Computed values

HSE06 on r²SCAN+rVV10 geometries gives Ruddlesden-Popper Ca2SnO4 (stress-free) (remark: not checked against measurements) an energy relative to 1 perovskite CaSnO3 + 1 rock-salt CaO of 50.6 meV per formula unit.

HSE06 on r²SCAN geometries gives an O vacancy (charge +1; the missing O was bonded to 2 In and 1 Ga; nearest metals In at 1.7 Å, Ga at 1.8 Å, In at 2.5 Å, Ga at 2.9 Å and Zn at 3.0 Å) in amorphous In-Ga-Zn oxide (In:Ga:Zn = 2:3:1) (remark: not checked against measurements; a learned potential made the glass; this form is never the stable one in HSE06) a root-mean-square width of the entire electron spin resonance spectrum arising from indium, gallium and hydrogen hyperfine interactions of 236.0 mT, an rms width of the whole ESR spectrum from In, Ga and H hyperfine coupling with the dominant nucleus omitted of 28.6 mT and a participation ratio P of the spin distribution (~170-atom cell, whole cell = 1) of 0.047.

r²SCAN-D4//ωB97X-D3(BJ) predicts that the gas-phase dissociation SiH(CF3) → SiH + CF3 (remark: not checked against measurements) has a bond dissociation energy at 0 K of 2.78 eV.

DFT-r2SCAN gives interstitial O near the a-HfO2/a-In3GaZn2O8 interface (5.9 Å into the amorphous HfO2 from interface 1, bonded to 2 Hf + 1 O at charge +2, bonded to 3 Hf at charge -2) (remark: one site in one model; includes a wider rearrangement of the stack; the defect moves or rebonds away from this site; not converged with the cell's size; the same calculation in HSE06 missed its lab check) a defect effective U parameter centered on charge state +1 of -3.16 eV and a defect effective U parameter centered on charge state -1 of -0.41 eV.

r²SCAN + a Boltzmann size-effect model gives hexagonal Ru2Sc (No. 194) ((11-20) top surface, current in that plane and perpendicular to [0001], single crystal with fully diffuse surfaces) (remark: not checked against measurements; its bulk resistivity comes from a calculation that missed its lab check) a resistivity at 295 K for a film thickness of 5 nm of 89.7 μΩ cm, a resistivity at 295 K for a film thickness of 10 nm of 81.5 μΩ cm and a resistivity at 295 K for a film thickness of 20 nm of 77.7 μΩ cm.

rev-vdW-DF2 gives the dissociation of adsorbed RuO4 into adsorbed RuO3 and O on Si-precovered Ru(0001) (11.8 Si atoms per nm²) (1.02 nm² cell) (remark: this method missed its lab check on clean surfaces' barriers; the layer has a lower arrangement that the search missed; the barrier may be too high, as the path starts above the reactants' lowest state; the saddle has no imaginary mode on a rigid slab; the surface itself rearranges; the layer rearranges into a lower form than its reference; the clean surface's value is doubtful) a difference in gas-referenced transition-state energy between the covered and clean surfaces (covered − clean) of -3.67 eV.

B2GP-PLYP-D3(BJ)//ωB97X-D3(BJ) predicts that the gas-phase ion-pair formation e⁻ + BuPO3H2 → CH3CHCH2CH2P(O)(OH)2⁺ (rearranged) + H⁻ + e⁻ (parent molecule: butylphosphonic acid) (remark: not checked against measurements) has a thermodynamic threshold (T = 0 K) of 9.21 eV.

ωB97M-V/SMD//B3LYP-D4 gives Si–O bond cleavage in Si(OH)3-OAl(OH)2(H2O) (aluminum silicate cluster model) by H3PO4 in aqueous solution (3 further explicit waters, etchant at 1 mol/L, associative path) (remark: this method missed its lab check; the metal has fewer neighbors than in many solids, so may react far more easily than its film; the metal may hold too few waters; forms with a further bridge, which can be much lower, were left out) a ΔG‡(25 °C, largest rise from reactants or any earlier minimum) of 58.0 kJ/mol and a log10 of the Eyring rate constant per bond (s⁻¹) at 25 °C and 1 M etchant of 2.6.

HISS predicts that F on O's site in amorphous In-Zn oxide (In:Zn = 1:5) (at an O site originally bonded to Zn at 1.90 Å, Zn at 1.91 Å, Zn at 1.92 Å, In at 2.30 Å, Fermi level at the conduction band minimum, against ½F2 and ½O2) (remark: a learned potential made the glass; not checked against measurements; one site in one model; may include the glass's own relaxation) has a formation energy of the defect in the +1 charge state of -0.35 eV.

RPBE gives the point defect Cr(Cu) in fcc Cu (remark: the same calculation in PBEsol missed its lab check) a principal value of the isotropic elastic dipole tensor, P (positive = expansive) of 2.7 eV.

DFT-PBEsol gives diffusion of the Si vacancy in bulk NiSi2 (remark: the same calculation in r2SCAN missed its lab check) an activation barrier for migration of 1.25 eV.

r²SCAN-D4//ωB97X-D3(BJ) gives the CH3CHCl⁺ + H + 2e⁻ channel in electron ionization of gaseous C2H5Cl (parent molecule: chloroethane) a thermodynamic threshold (T = 0 K) of 11.77 eV.

DFT-r2SCAN gives an O atom (bonded to 2 In and 1 Ga at 1.81 to 2.10 Å) in amorphous InGaZnO4 (defect-free, quenched sample 8) (remark: such values missed their lab check; a learned potential made the glass) a C_Q (e²qQ/h) of ¹⁷O of 5.67 MHz and an EFG tensor asymmetry of 0.52.

binary-encounter-Bethe (BEB) theory on Hartree-Fock orbitals with an ωB97M-V threshold gives gaseous Fe(CO)3 (name: tricarbonyliron) (remark: not checked against measurements; Hartree-Fock's electronic state may differ from DFT's) a σ_ion (total, electron impact, 50 eV) of 8.91 Å², a σ_ion (total, electron impact, 70 eV) of 10.1 Å², a σ_ion (total, electron impact, 100 eV) of 10.5 Å², a σ_ion (total, electron impact, 200 eV) of 9.31 Å², a σ_ion (total, electron impact, 500 eV) of 6.04 Å² and a σ_ion (total, electron impact, 1000 eV) of 3.82 Å².

DD-RSH-CAM gives the point defect N(i) in monoclinic O2Zr (No. 14) (remark: a lower state may be missing; a charge may not be stable; this method missed its lab check) a trap level Et − Ev (1+/0) of 3.23 eV, a trap depth Ec − Et (1+/0) of 3.06 eV, a trap level Et − Ev (0/1-) of 3.27 eV and a trap depth Ec − Et (0/1-) of 3.02 eV.

RPBE//rev-vdW-DF2 predicts that the reaction SiClCH2CHCH2* → SiCH2CHCH2* + Cl* on Co/Si-terminated CoSi(100) (remark: close to its periodic image, so may depend on the cell's size) has an activation energy from the adsorbed reactant of 0.37 eV.

B3LYP-D4/C-PCM with no outer waters gives the dication [Al(C3H3O4)(H2O)4]²⁺ in water (octahedral, singlet, ligand bound by 2 carboxyl O, protonated at carboxyl O; ligand, in any protonation state: malonate) an O–H bond length for the most positively charged H of 0.973 angstrom, a vibrational ZPE of 445.3 kJ/mol and a coordination number of Al of 6.

PBEsol (partly with r²SCAN force constants) + T-matrix and Boltzmann transport gives the point defect Se(O) in alpha-Al2O3 (No. 167) (neutral, 1e20 defects/cm³) (remark: the same calculation in r2SCAN missed its lab check) a mode-averaged phonon-defect scattering rate at ν = 2 THz of 1.5 ns⁻¹, a mode-averaged phonon-defect scattering rate at ν = 3 THz of 16 ns⁻¹, a mode-averaged phonon-defect scattering rate at ν = 4 THz of 160 ns⁻¹, a mode-averaged phonon-defect scattering rate at ν = 6 THz of 230 ns⁻¹, a mode-averaged phonon-defect scattering rate at ν = 8 THz of 170 ns⁻¹ and a mode-averaged phonon-defect scattering rate at ν = 12 THz of 200 ns⁻¹.

DFT-r2SCAN gives F bound to the Hf vacancy in cubic HfN (No. 225) (F next to 3 Hf and 4 N, including the vacancy's formation, F taken from F2 gas, removed Hf referred to the pure element) (remark: not checked against measurements) an energy of solution ΔE_sol (ZPE not included) of -0.19 eV and a zero-point-corrected energy of solution ΔE_sol of -0.14 eV.

ωB97M-V//ωB97X-D3(BJ) predicts that gaseous HfCpCl2 (name: dichloro(cyclopentadienyl)hafnium) (remark: not checked against measurements) has a vertical ionization energy of 6.82 eV, an adiabatic ionization energy (AIE) of 6.72 eV and a vertical electron affinity (VEA) of 0.60 eV.

LAK on r²SCAN geometries gives an O atom (bonded to 2 In and 1 Ga at 1.85 to 2.12 Å) in amorphous indium gallium zinc oxide with an atomic ratio of In:Ga:Zn = 5:1:3 (defect-free, quenched sample 4) (remark: such values missed their lab check; a learned potential made the glass) a C_Q (e²qQ/h) of ¹⁷O of 5.50 MHz.

PBEsol on rescaled r²SCAN geometries gives a freestanding 0.83-nm-thick (010)-oriented thin film of orthorhombic NiSi (No. 62) (5 atomic layers, 300 K, current along [100]) (remark: not checked against measurements) a ballistic conductance per unit width of 5.63 G₀/nm, a ballistic conductance per unit area of 0.524 ×10¹⁵ S/m², a specific ballistic conductance (G/A) divided by its bulk value of 0.801 and a σ/σ_bulk (same constant τ) of 0.511.

PBEsol + harmonic transition-state theory on rescaled r²SCAN geometries and vibrations gives O migration by the interstitial mechanism in Nb (Im-3m) (remark: the same calculation in r2SCAN missed its lab check on diffusivities) a log₁₀ D (D in m²/s) at 100 °C of -21.8, a log₁₀ D (D in m²/s) at 400 °C of -15.1, a log₁₀ D (D in m²/s) at 800 °C of -12.0, a diffusion Ea (local Arrhenius slope, 400 °C) of 1.11 eV and a log₁₀[D₀/(m² s⁻¹)] at 400 °C of -6.8.

RPBE//r²SCAN+rVV10 gives the reaction Hf* + F* + SiH4(g) → HfH* + SiH3F(g) at the added Hf atom (originally bonded to 6 F) on HfF4(100) carrying one additional HfF4 formula unit (1.52 nm² cell) (remark: not checked against measurements) a reaction energy ΔE for taking up the ligand of 1.37 eV.

a collision-limit estimate on ωB97M-V//PBE0-D3(BJ) gives the gas-phase reaction BHI2 → BI2 + H (remark: not checked against measurements) a common logarithm of an upper bound on the high-pressure-limit rate constant in s⁻¹ at 200 °C of -30.7, a common logarithm of an upper bound on the high-pressure-limit rate constant in s⁻¹ at 300 °C of -22.4 and a common logarithm of an upper bound on the high-pressure-limit rate constant in s⁻¹ at 400 °C of -16.6.

B3LYP-D4/C-PCM predicts that Si-O bond breaking by acid hydrolysis (H3O⁺, aqueous) in the Si(OH)2F-OSiH3 cluster model of SiO2 (2 further explicit waters, etchant at 1 mol/L, associative path) (remark: this method missed its lab check; probably too high, as the hydronium must stay beside the bond) has a rise in G at 25 °C evaluated between the same two points as the ωB97M-V barrier of 88.2 kJ/mol.

LAK + Boltzmann transport gives P-3m1 Pt2Al3(01-12) with one adsorbed N atom per cell (151 Å² surface cell) (remark: the same calculation in r2SCAN missed its lab check on pure metals) a degree of diffuse electron scattering, 1 - p (0 when purely specular) of 0.734, a one surface's contribution to (ρ − ρ0)d in a thick film, averaged over all current directions of 21.38 μΩ cm nm, a Δρ·d per surface, thick-film limit, I ∥ [2-1-10] of 14.79 μΩ cm nm, a Δρ·d per surface, thick-film limit, I ∥ [01-1-1] of 27.99 μΩ cm nm, a defect cross-section for diffuse scattering of 31.6 Å² and a ρt (defective) − ρt (clean), scaled to an areal defect density of 1 nm⁻² of 9.20 μΩ cm nm.

DFT-PBEsol predicts that the band of the Si-B stretch of BH2 bonded to Si (mixed with the motion of the slab's own bonds; one mode per cell) at the reacting site after the step BH3(g) → BH2* + H* (at an adatom and the nearest rest atom (bare Si and bare Si)) on clean Si(111)-2×2 with adatoms (1.5 nm² cell) (remark: not checked against measurements; the product may have lower forms; rough, from few k-points) has an integrated IR absorption intensity per cell, summed over both in-plane polarisations of 8.8 km/mol.

PBE0-D3(BJ)//ωB97X-D3(BJ) gives the gas-phase reaction HF + cyclo[OSiH2OSiH2OSiH2] → HOSiH2OSiH2OSiH2F (second reactant: a molecular model of a siloxane ring of three Si; surface modeled: silica) (remark: not checked against measurements) a ΔH‡(298 K) relative to separated reactants on the singlet surface of 59.6 kJ/mol.

RPBE//rev-vdW-DF2 gives the reaction AlH(CH3)2* + CuCl* → AlH(CH3)2Cl* + Cu* on the Al-terminated θ-CuAl2(001) surface (remark: this method puts whole depositions too far uphill; an adsorbate has partly split; the surface itself rearranges) a reaction energy E_rxn, non-interacting separate adsorbates of 0.09 eV.

optB88-vdW//rev-vdW-DF2 predicts that the WO(OH)Cl2 adsorbate on W(110) (remark: the same calculation in rev-vdW-DF2 missed its lab check; some starts fell apart, so it may be short-lived) has an E_form using solid W and HCl, H2O and H2 gases as references of -5.18 eV.

optB88-vdW//r²SCAN+rVV10 predicts that MoO2Cl2 adsorbed on a full inhibitor layer of butylphosphonic acid (bound by BuPO3H2 + OH* → PC4H10O3* + H2O; 3.4 per nm²) on a-MoO3 with 4.1 OH/nm² (Mo native oxide model) (1.46 nm² cell) (remark: not checked against measurements; one patch of a glass that a learned potential made) has an energy of molecular adsorption, with negative values meaning bound of -0.73 eV.